First-principles data

Compound & Case & Method & Remark & log10 of the reverse rate constant in s⁻¹ at 300 °C, per site at unit coverages \\
\hline
AlHCl* → AlCl* + H* on Ir(111) & - & harmonic transition-state theory on r2SCAN+rVV10//rev-vdW-DF2 & the same calculation in rev-vdW-DF2 missed its lab check on barriers & 12.7 \\
dissociation of adsorbed Si$_{3}$H$_{8}$ into adsorbed SiH$_{3}$SiHSiH$_{3}$ and H on O-covered, Si-terminated tetragonal MoSi$_{2}$(112) (12.1 O nm⁻²) & 1.24 nm² cell & harmonic transition-state theory on RPBE//rev-vdW-DF2 & the surface itself rearranges; the layer has a lower arrangement that the search missed; may include a further rebuilding of the surface & 3.6 \\
reaction MoO$_{2}$(C$_{2}$H$_{5}$)I* + H* → MoO$_{2}$I* + C$_{2}$H$_{6}$* on the Mo(110) surface & - & harmonic transition-state theory on RPBE//rev-vdW-DF2 & a bond is so stretched that an adsorbate may be little more than its pieces; only an estimate, as no saddle converged & 10.9 \\
hydrogenation of hfac* by NH$_{3}$* to hfacH* and NH$_{2}$* on Ru(0001) & Hhfac: hexafluoroacetylacetone (enol), hfac: hexafluoroacetylacetonate & harmonic transition-state theory on optB88-vdW//rev-vdW-DF2 & the same calculation in rev-vdW-DF2 missed its lab check on barriers & 8.7 \\
reaction Mo((CH3)3CN)* → Mo(CH3C(CH2)(CH3)N)* + H* on Mo/N-terminated β-Mo2N(001) & - & harmonic transition-state theory on rev-vdW-DF2 & this method missed its lab check on barriers & 5.5 \\
the reaction cyclo[CH(SiI2)CHCHCHCH]* → (Cp)* + SiI2* on Ni/Si-terminated NiSi(111) & - & harmonic transition-state theory on rev-vdW-DF2 & this method missed its lab check on barriers; the surface itself rearranges; a bond is so stretched that an adsorbate may be little more than its pieces & 4.7 \\
reaction Rh(cod)(Cp)* + O* → Rh(cyclo[CH2CH2CHCHCH2CHCHCH])(Cp)* + OH* on Rh(111) & cod: 1,5-cyclooctadiene & harmonic transition-state theory on optB88-vdW//rev-vdW-DF2 & the same calculation in rev-vdW-DF2 missed its lab check on barriers; a bond is so stretched that an adsorbate may be little more than its pieces; DFT didn't follow the whole path & -8.9 \\
reaction TiCl4* + SiI3* → TiCl3* + SiClI3* on Si-terminated C49-TiSi2(021) (axes a < c < b) & - & harmonic transition-state theory on r2SCAN+rVV10//rev-vdW-DF2 & the same calculation in rev-vdW-DF2 missed its lab check on barriers; the surface itself rearranges; close to its periodic image, so may depend on the cell's size; DFT didn't follow the whole path & 11.9 \\